Calculated properties

ordered In0.25Al0.75As (space group P-43m, no. 215), Ca replacing In (Ca_In), chemically ordered alloy | DD-RSH-CAM (remark: may be too deep; not converged with the cell's size; a lower state may be missing; this method missed its lab check) | transition level above valence band (0/-1): 0.36 eV | transition level below conduction band (0/-1): 1.90 eV
ordered In0.5Al0.5P (space group P-4m2, no. 115), Na replacing In (Na_In) | DD-RSH-CAM | transition level above valence band (-1/-2): 0.96 eV | transition level below conduction band (-1/-2): 1.41 eV
alpha-quartz germanium dioxide, Bi replacing Ge (Bi_Ge) | r2SCAN with HSE06 band edges (remark: spin-orbit coupling matters here, and is left out; the host's gap may be too narrow; this method missed its lab check) | transition level above valence band (+1/0): 2.32 eV | transition level below conduction band (+1/0): 3.16 eV | transition level above valence band (0/-1): 3.05 eV | transition level below conduction band (0/-1): 2.43 eV
zircon-type hafnium silicate, Na replacing Si (Na_Si) | G0W0@r2SCAN + r2SCAN relaxation energies (remark: an unsure finite-size correction; the host's gap may be too narrow; the carriers probably lie mostly on the host's atoms; not converged with the cell's size; not checked against measurements) | transition level above valence band (-2/-3): 2.65 eV
rhombohedral lanthanum aluminate (space group R-3c, no. 167), W in an interstitial position (W_i) | r2SCAN with HSE06 band edges (remark: a lower state may be missing; spin-orbit coupling matters here, and is left out; less sure for a partly filled d or f shell; r2SCAN misplaces the host's 4f levels; an unsure finite-size correction; the host's gap may be too narrow; the guest may have taken a host atom's site) | transition level above valence band (+6/+5): 2.15 eV | transition level below conduction band (+6/+5): 3.17 eV | transition level above valence band (+5/+2): 2.76 eV | transition level below conduction band (+5/+2): 2.56 eV
F on S's site in free-standing monolayer 2H-WS2 | HSE06 (remark: a charge is only barely stable; such values missed their lab check) | transition level above valence band (0/-1): 2.27 eV | transition level below conduction band (0/-1): 0.09 eV | transition level relative to the vacuum level (0/-1): -3.84 eV
zincblende Ge0.5Si0.5, Na replacing Ge (Na_Ge) | G0W0@r2SCAN + r2SCAN relaxation energies (remark: not converged with the cell's size; a charge may not be stable; not checked against measurements) | transition level above valence band (0/-1): 0.69 eV
zinc orthostannate (Zn2SnO4) (space group P4122, no. 91), Ba replacing Zn (Ba_Zn), Wyckoff position 4c, coordinated by 4 O at an average distance of 1.99 Å | r2SCAN with HSE06 band edges + a polaron self-interaction correction (remark: may be too deep; the host's gap may be too narrow) | transition level above valence band (+1/0): 0.63 eV | transition level below conduction band (+1/0): 2.64 eV
C-type yttrium oxide, Co in an interstitial position (Co_i) | HSE06 (remark: a lower state may be missing; less sure for a partly filled d or f shell; the host's gap may be too narrow; this method missed its lab check) | transition level above valence band (+3/+2): 0.66 eV | transition level below conduction band (+3/+2): 4.99 eV | transition level above valence band (+2/+1): 2.80 eV | transition level below conduction band (+2/+1): 2.86 eV
luzonite-type Ga0.75Al0.25As, Pd in an interstitial position (Pd_i), chemically ordered alloy | G0W0@r2SCAN + r2SCAN relaxation energies (remark: a lower state may be missing; less sure for a partly filled d or f shell; a charge may not be stable; not converged with the cell's size; not checked against measurements) | transition level above valence band (+1/0): 0.10 eV
ordered In0.125Al0.875N (space group Cm, no. 8), Pt in an interstitial position (Pt_i), chemically ordered alloy | r2SCAN with HSE06 band edges (remark: a lower state may be missing; spin-orbit coupling matters here, and is left out; less sure for a partly filled d or f shell; the host's gap may be too narrow) | transition level above valence band (+1/0): 1.50 eV | transition level below conduction band (+1/0): 3.03 eV
diamond cubic Si (space group Fd-3m), Sb on Si's site next to Zn on Si's site, net spin 1 μB at charge 0 and 0 μB at charge -1 | DD-r2SCAN | transition level above valence band (0/-1): 0.30 eV | transition level below conduction band (0/-1): 0.85 eV
cubic gallium phosphide, Hf replacing Ga (Hf_Ga), most stable geometry for each charge state | HSE06 (remark: not checked against measurements) | transition level above valence band (+1/0): 1.55 eV | pressure coefficient of the transition level's height above the valence band (+1/0): -8 meV/GPa | pressure coefficient of the transition level's depth below the conduction band (+1/0): -12 meV/GPa
corundum (alumina), C replacing O (C_O), M_tot = 0 μ_B at q = +4, M_tot = 1 μ_B at q = +3 | DD-r2SCAN (remark: it has rearranged away from the named sites; the same atoms are lower as another defect; an unsure charge correction) | transition level above valence band (+4/+3): 2.42 eV | transition level below conduction band (+4/+3): 7.73 eV
indium gallium zinc oxide (ZnInGaO4) (space group R3m, no. 160), Na replacing Ga (Na_Ga) | HSE06 (remark: the host's gap may be too narrow) | transition level above valence band (0/-1): 0.56 eV
hexagonal gallium nitride, Ga self-interstitial next to P replacing N (Ga_i–P_N), net spin moment: 0 μB for charge +3, 1 μB for charge +2, metastable defect configuration for charge +3 | DD-r2SCAN (remark: one charge is never the lowest (negative U)) | transition level above valence band (+3/+2): 2.03 eV | transition level below conduction band (+3/+2): 1.66 eV